DFT results

compound; space group; system; method; remark; result
Al(EtCp)I adsorbed on Al/Co-terminated CoAl(110); -; -; RPBE//rev-vdW-DF2; the same calculation in rev-vdW-DF2 missed its lab check; ΔE_form (ref. Al(s), CH4(g), HI(g), H2(g)) 5.77 eV
an isolated pair of neutral B and Cr atoms; -; lowest electronic state found, head-on collision, by centre-of-mass energy; scalar-relativistic ωB97M-V; not checked against measurements; "r_min at 1 eV 1.427 angstrom; r_min at 3 eV 1.292 angstrom; r_min at 10 eV 1.098 angstrom; r_min at 30 eV 0.899 angstrom; r_min at 100 eV 0.688 angstrom; r_min at 300 eV 0.4977 angstrom"
gas-phase reaction WCl2(OH)4 → WCl2(OH)3 + OH; -; -; a collision-limit estimate on ωB97M(2)//PBE0-D3(BJ); not checked against measurements; "log10 of an upper bound on the high-pressure rate constant in s⁻¹ at 200 °C -16.1; log10 of an upper bound on the high-pressure rate constant in s⁻¹ at 300 °C -10.1; log10 of an upper bound on the high-pressure rate constant in s⁻¹ at 400 °C -5.9"
cubic C; #227; substitutional Sn on the C site at the (111) intrinsic stacking fault, charge 0, relative to its site in the bulk; PBEsol on rescaled r2SCAN geometries (VASP); not checked against measurements; "segregation energy in a hexagonally stacked layer 0.3 Å from the fault centre -0.823 eV; segregation energy in a hexagonally stacked layer 1.8 Å from the fault centre -0.362 eV"